The reaction N2H4(g) → N2H3* + H* (dissociative adsorption; N2H3 goes to the In atom and H to the N atom) at two bonded surface atoms (bare In and bare N) on clean InN(11-20) surface (1.40 nm² cell) was studied in HSE06-D3(BJ)//r2SCAN+rVV10 (remark: r2SCAN+rVV10 missed its lab check on barriers; a higher saddle may lie on the way), where its activation energy from the adsorbed state equals 1.16 eV, its apparent activation energy (TS relative to the separated reactants) equals -0.83 eV and its barrier for the back reaction out of an intermediate equals 0.62 eV.
Al(Me-AMD)(C2H5)2 adsorbed on Al/Ru-terminated RuAl(110) (Me-amd: N,N'-dimethylacetamidinate) was studied in rev-vdW-DF2 (remark: this method missed its lab check), where its adsorption energy, with more negative values meaning stronger binding equals -2.37 eV and its formation energy ΔE_f with respect to solid aluminum and gaseous CH4, NH3 and H2 equals 3.77 eV.
An O atom (bonded to 4 In; 2.41 Å from the defect) at interstitial H (charge +1; as a hydroxyl; nearest metals Ga at 2.2 Å, Ga at 2.5 Å, In at 2.7 Å, In at 2.8 Å and Ga at 2.8 Å) in amorphous indium-gallium oxide (2:1 In:Ga) was studied in r2SCAN (remark: such values missed their lab check; a learned potential made the glass), where its ¹⁷O C_Q equals 2.61 MHz and its asymmetry η_Q of the quadrupole coupling tensor equals 0.43.
Within rev-vdW-DF2, (CH3)2NNH2* dissociation into N(CH3)2* and NH2* on O-precovered Mo(110) (10.7 O/nm²) (1.12 nm² cell) (remark: the layer has a lower arrangement that the search missed) is found to have a N–N distance at the transition state (breaking bond) of 1.99 Å, a transition-state imaginary-mode wavenumber with immobile slab atoms, sign dropped of 367 1/cm, a net Bader charge of the adsorbate at the transition state of -0.12 e and a ΔE_ZPE‡ for the forward reaction of -0.15 eV.
Within r2SCAN+rVV10, the initially bare bixbyite Y2O3(111) surface after replacement of 6.2 O/nm² with Br (2 Br per O replaced) (1.94 nm² cell) (remark: a rebuilt layer, which a real surface needn't reach; from a provisional projection) is found to have a mean ICOHP of the intact Y–O back bonds before modification, for surface Y bonded to 3 Br of the added atoms of -3.85 eV and an average Y-O back-bond ICOHP after surface modification (unbroken bonds, surface Y with 3 added Br) of -3.71 eV.
gaseous GeMe2Cl2 (name: dichlorodimethylgermane) was studied in binary-encounter-Bethe (BEB) theory on G0W0 levels//ωB97X-D3(BJ) (remark: not checked against measurements), where its energy of the electron-impact ionisation cross-section maximum equals 68 eV.
A Ga atom (bonded to 4 O at 1.83 to 1.87 Å; 2.6 Å from the defect's centre; 6.1 Å into the amorphous In3GaZn2O8 from the interface) at an O vacancy (charge 0; 6.8 Å into the amorphous In3GaZn2O8 from the interface) in a stack of amorphous Al2O3/amorphous In3GaZn2O8 heterostructure was studied in HSE06 ΔSCF (remark: atoms' shifts narrowly missed their lab check; one small model of the interface; includes a wider rearrangement of the stack; atoms move off their sites), where its core-level shift (CLS) of Ga 2p from its mean binding energy inside the pristine (defect-free) amorphous In3GaZn2O8 equals -0.43 eV.
Within transition-state theory with Eckart tunneling on r2SCAN-D4//ωB97X-D3(BJ), the gas-phase ligand-exchange reaction TaHI4 + SiH4 → TaH2I3 + SiH3I (remark: not checked against measurements) is found to have a decadic logarithm of the reaction rate constant in cm³ per molecule per second at 100 °C in the high-pressure limit of -25.8, a decadic logarithm of the reaction rate constant in cm³ per molecule per second at 200 °C in the high-pressure limit of -23.2, a decadic logarithm of the reaction rate constant in cm³ per molecule per second at 300 °C in the high-pressure limit of -21.4 and a decadic logarithm of the reaction rate constant in cm³ per molecule per second at 400 °C in the high-pressure limit of -20.2.
Within HSE06, an O dangling bond (backed by one Si) with added H near the interface of SiO2 on Si(001) under 1.5% biaxial tension (5.4 Å into the amorphous SiO2 from interface 1) (remark: one site in one model) is found to have an integrated spin density in charge state 0 of 0.00 μB.
Interstitial N at the 1/2⟨111⟩ screw dislocation in Ta in Im-3m (Burgers vector 1/2⟨111⟩, line along ⟨111⟩, one defect per 8.5 Å of line) was studied in PBEsol, where its shortest bond length of N at the dislocation core equals 2.06 Å, its Löwdin charge on N at the dislocation core equals -0.58 e, its distance from the dislocation core center to the most stable site equals 3.8 Å and its excess Voronoi volume of the lowest-energy site, evaluated in the undecorated dislocation core equals 1.2 %.
gaseous Pd(PF3)3 (name: tris(trifluorophosphine)palladium) was studied in G0W0@ωB97X-D3(BJ)//ωB97X-D3(BJ) (remark: not checked against measurements), where its negative of the energy of occupied level 7 relative to vacuum, counted from the highest, degenerate levels grouped equals 16.5 eV, its negative of the energy of occupied level 8 relative to vacuum, counted from the highest, degenerate levels grouped equals 17.6 eV, its negative of the energy of occupied level 9 relative to vacuum, counted from the highest, degenerate levels grouped equals 18.8 eV, its negative of the energy of occupied level 10 relative to vacuum, counted from the highest, degenerate levels grouped equals 19.6 eV, its negative of the energy of occupied level 11 relative to vacuum, counted from the highest, degenerate levels grouped equals 22.7 eV and its negative of the energy of occupied level 12 relative to vacuum, counted from the highest, degenerate levels grouped equals 38.5 eV.
A defect pair of an oxygen monovacancy and lanthanum incorporated on the zirconium sublattice in ordered Hf0.5Zr0.5O2 in Pc, No. 7 (on the O site with 1 Hf + 2 Zr neighbours at a mean 2.11 Å, net spin 0 μB at charge -1 and 1 μB at charge -2) was studied in DD-r2SCAN (remark: one charge is never the lowest (negative U); such values missed their lab check), where its structural relaxation energy of the q = -1 state from the atomic positions of the q = -2 state equals 0.91 eV, its S_HR in charge state -1, from the geometry of charge state -2 equals 24, its effective harmonic phonon energy of the q = -1 potential energy curve in the -1/-2 configuration coordinate diagram equals 31 meV, its structural relaxation energy of the q = -2 state from the atomic positions of the q = -1 state equals 0.78 eV, its S_HR in charge state -2, from the geometry of charge state -1 equals 20 and its effective harmonic phonon energy of the q = -2 potential energy curve in the -1/-2 configuration coordinate diagram equals 30 meV.
Within PBEsol on r2SCAN geometries, an extra Au atom in amorphous Al2O3 (charge +3, Fermi level at mid-gap, mean over cells' lowest sites) (remark: not checked against measurements; a learned potential made the glass) is found to have a solution energy with respect to elemental bulk Au of 6.02 eV and a solution energy relative to a free Au atom of 2.29 eV.
An O atom (neighbours Ga at 1.82 Å (which has 4 O), Zn at 1.86 Å (3 O), Zn at 1.88 Å (3 O); 3.32 Å from the defect) at an O vacancy (charge 0; the missing O was bonded to 1 In, 1 Ga and 1 Zn; nearest metals In at 1.7 Å, Ga at 1.7 Å, Zn at 2.4 Å, Ga at 3.0 Å and Zn at 3.7 Å) in InGaZnO4 in a low-density amorphous state at 4.75 g/cm³ (1 eV broadening, energy scale calibrated to ZnO's measured peak) was studied in r2SCAN with half a core hole (remark: not checked against measurements; a learned potential made the glass), where its O K-edge absorption cross section at the 1st of 2 peaks equals 1.14 Mb and its cross section at the 2nd of 2 maxima in the O K-edge NEXAFS equals 0.55 Mb.
Within HSE06, tungsten incorporated on the lanthanum sublattice in cubic lanthanum sesquioxide in Ia-3, No. 206 (on the 24d site with 6 O neighbours at a mean 2.45 Å) (remark: spin-orbit coupling matters here, and is left out; less sure for a partly filled d or f shell; r2SCAN misplaces the host's 4f levels; the host's gap may be too narrow) is found to have a (+/0) thermodynamic transition level above the valence band edge of 4.01 eV, a (+/0) thermodynamic transition level below the conduction band edge of 0.93 eV, a (0/-) thermodynamic transition level above the valence band edge of 4.39 eV and a (0/-) thermodynamic transition level below the conduction band edge of 0.55 eV.
The etch step (*GeH)(*Si)2Si(OH) + HCl(g) → (*GeH)(*Si)SiCl(OH) + *SiH (HCl breaking the Si-Si back bond) on Si0.5Ge0.5(100), with OH on each dimer's Si and H on its Ge, on alternate sides of the row (at a site where one Si atom starts bonded to O at 1.66, Si at 2.35, Si at 2.37, Ge at 2.47 Å, 1.22 nm² cell) was studied in RPBE//r2SCAN+rVV10 (remark: not checked against measurements; one random arrangement of the alloy), where its energy of adsorption before the reaction step (negative if bound) equals -0.14 eV and its reaction energy referenced to the separated reactants equals -0.06 eV.
Within PBEsol ΔSCF on r2SCAN+rVV10 geometries, a C atom (in a molecule with no bond to the surface; bonded to H, O and C) of intact adsorbed benzaldehyde on Si(100)-(2×1) slab with one OH at the same end of every dimer in a row and one H at the opposite end (coverage 0.85 per nm²) (remark: not checked against measurements; the surface is metastable, as it has a lower form; at best metastable, as a reacted form is lower; less sure, as electrons probably drifted into a level that the hole pulls down; a charge-transfer final state, so the main line may lie higher) is found to have a core-level C 1s binding-energy shift (relative to C bonded to H, O and C in gaseous benzaldehyde) of -1.84 eV.
Si(NH2)2(OH)-NHSiH3 + F⁻ (aq), TS3 of Si-N cleavage, silicon nitride cluster model (1 further explicit water, etchant at 1 mol/L, associative path; at this point: Si-N breaks and H transfer) was studied in B3LYP-D4/C-PCM, where its Si(central)–N(leaving) bond length equals 2.377 Å and its magnitude of the imaginary wavenumber equals 140 1/cm.
A defect pair of a hydrogen interstitial and a substitutional magnesium impurity in cubic diamond (carbon) (charge +1, spin 1, about C3v symmetry, nucleus: Mg with 1 H at 1.58 Å and 10 C at 1.82 to 2.59 Å, part of the defect, 1.82 Å from the atom with the most spin) was studied in r2SCAN on HSE06 geometries, where its e²qQ/h for ²⁵Mg equals 16.9 MHz and its spin density integrated over the atom's Voronoi cell equals 0.096 electrons.
Within LAK on r2SCAN geometries, an O atom (bonded to 2 Ga and 1 Zn; 3.73 Å from the defect) at interstitial H (charge -1; as a hydroxyl; nearest metals Ga at 2.3 Å, Ga at 2.6 Å, Ga at 2.7 Å, Zn at 3.0 Å and Ga at 3.2 Å) in amorphous gallium-zinc oxide (5:1 Ga:Zn) (remark: such values missed their lab check; a learned potential made the glass; metals trap two of the electrons; includes a lasting rearrangement of the glass) is found to have a ¹⁷O C_Q of 5.67 MHz.
Within r2SCAN+rVV10, the etch step F2(g) → 2 F (together on a further Ge), with the surface's Ge-Ge parted (the first reaction of F2 near the Ge-Ge dimer bond of (*Ge)2(*GeH)GeF) on H-Ge(100) surface (2×1, 1 H on each dimer atom) (1.28 nm² cell) (remark: a state is metallic, and so sensitive to the k-mesh; a state may be no true minimum; a structure isn't fully relaxed) is found to have a ΔE_ZPE of adsorption into the pre-reaction state of 0 eV.
Within r2SCAN, silver impurity atoms dissolved in molybdenum monophosphide (MoP) in P-6m2, No. 187 (rich limits set by the pure elements or spontaneous vacancies, ignoring other compounds) (remark: this method missed its lab check) is found to have an equilibrium E_a for P-vacancy-assisted diffusion from the ground-state site, Mo-rich of 3.55 eV and an equilibrium activation energy for diffusion by the P vacancy mechanism, relative to its most stable site (P-rich limit) of 7.21 eV.
Within ωB97M-V/C-PCM//B3LYP-D4, the aqueous cleavage of the Si-H bond of Si-H at a corner of a ten-atom cage cut from silicon and capped with H, as on a (111) face (a cluster model of silicon) by water (helped by H3PO4) (3 further explicit waters, etchant at 1 mol/L, an alternative to the lowest path found, direct path with no adduct) (remark: this method missed its lab check) is found to have an effective activation Gibbs energy at 25 °C (maximum rise above the lowest preceding minimum, reactants included) of 168.9 kJ mol⁻¹.
Within HISS, V_O + N near the interface of a-Al2O3 on a-InGa3Zn2O8 (0.8 Å into the amorphous InGa3Zn2O8 from interface 2) (remark: one site in one model; a metastable level in HSE06; the glass itself may hold the carrier; the passivant doesn't stay bonded at the defect; includes a wider rearrangement of the stack; an unsure charge correction; the same calculation in HSE06 missed its lab check) is found to have an E(+4/+3) − E_V, with E_V of amorphous InGa3Zn2O8 of 3.67 eV.